First-principles data

Na segregant at the N-terminated Cu(111)/TiN(111) coincidence interface, on the most open Cu position, 1 solute per 0.66 nm², 4:3 surface-cell ratio, 30° in-plane rotation, TiN under -2.4% and -2.4% strain by r²SCAN (remark: not checked against measurements; an idealized interface, with no sites tried inside the TiN; the two sides sheared, so it depends on the coverage) => segregation energy relative to a substitutional site in bulk Cu (negative = favorable segregation) 0.01 eV
shorted metal-ferroelectric-metal structure of Pca2_1 ZrO₂(001) with Ti-terminated TiN(111) as top and bottom electrodes, 8 cation planes thick, rock-salt TiN strained to fit the film, abrupt single-domain model, polarization counted from cubic fluorite, with 1 O added for each outermost cation at its top interface, at the bottom electrode by r2SCAN+rVV10 (remark: this method missed its lab check; includes any change in the interface's bonding) => change in electron Schottky barrier height on polarization reversal (P away from minus toward the electrode) 0.41 eV, λ_eff 0.037 Å
amorphous mixed oxide of indium, gallium and zinc in the atomic proportions 1:1:4, In atom (with a share of the trapped electrons; neighbours O at 2.04, 2.10 and 2.16 Å; nearest metal In at 2.77 Å; 2.69 Å from the defect) at interstitial H (charge -1; as a hydroxyl; nearest metals Zn at 2.5 Å, Zn at 2.5 Å, In at 2.7 Å, Zn at 2.7 Å and Zn at 2.8 Å) by LAK ΔSCF on r2SCAN geometries (remark: not checked against measurements; a learned potential made the glass; metals trap two of the electrons, and in HSE06 such forms are almost never as stable as charge +1; includes a lasting rearrangement of the glass; without the cell's charged background, about 0.2 eV higher per unit of positive charge) => In 3d chemical shift in binding energy, referenced to the average of all In sites in the defect-free film -0.28 eV
Ge-I, Ge vacancy adjacent to interstitial F, at the measured lattice, charge 0, spin 1/2, about Cs symmetry, nucleus: Ge with 4 Ge at 2.44 to 2.47 Å, 6.08 Å from the atom with the most spin, mean of 2 alike by HSE06 (remark: sensitive to the k-mesh; the isotropic part lacks core polarization) => a_iso(⁷³Ge) -15.4 MHz, uniaxial part (A∥ − A_iso)/2 of the Ge-73 hyperfine tensor -0.70 MHz
bixbyite In₂O₃, Ru dopant on an In site, In(S₆) site, +2 charge state, 3 unpaired electrons, without free-carrier scattering, defect density 1×10^20 cm^-3 by r2SCAN + T-matrix and Boltzmann transport (remark: this method missed its lab check on dopants that give free carriers; the defect's scattering is probably a little low; leaves out scattering by the defect's spin or reorientation; the change in the bonds probably reaches beyond the atoms calculated) => lattice thermal conductivity at 300 K with defect scattering from force-constant changes only 12.4 W/(m·K)
monoclinic HfO₂(001) hydroxylated to 7.6 bridged OH groups/nm², B atom (bonded to 3 Cl, and to O of the surface) of intact adsorbed BCl3, 0.95 nm⁻² coverage by r2SCAN ΔSCF on r2SCAN+rVV10 geometries (remark: not checked against measurements) => B 1s CLS relative to B coordinated to 3 Cl in an isolated BCl₃ molecule -2.00 eV, B 1s BE shift, initial-state part (reference: B bonded to 3 Cl in gas-phase BCl₃) -0.66 eV, final-state term of ΔBE(B 1s) vs. gas-phase BCl₃ (reference B bonded to 3 Cl) -1.34 eV
amorphous mixed oxide of indium, gallium and zinc in the atomic proportions 5:1:6, O atom (bonded to 1 In and 3 Zn; 2.97 Å from the defect) at interstitial H (charge -1; as H on metal; nearest metals Zn at 1.7 Å, Zn at 1.8 Å, Zn at 2.9 Å, Zn at 2.9 Å and In at 3.1 Å) by HSE06 on r2SCAN geometries (remark: such values missed their lab check; a learned potential made the glass; usually not the lowest form at this charge) => nuclear quadrupole coupling constant C_Q of ¹⁷O 2.84 MHz
O vacancy with added NH near the interface of SiO2 on Si(001) (model 2), depth in a-SiO₂ = 0.2 Å, relative to interface 1 by TASK (remark: one site in one model; one charge is only metastable; the passivant doesn't stay bonded at the defect; the same calculation in HSE06 missed its lab check) => Fermi energy relative to the Si VBM at which charge states 0 and -1 are equally stable 2.71 eV, Fermi energy relative to the Si VBM at which charge states 0 and -2 are equally stable 1.90 eV, Fermi energy relative to the Si VBM at which charge states -1 and -2 are equally stable 1.09 eV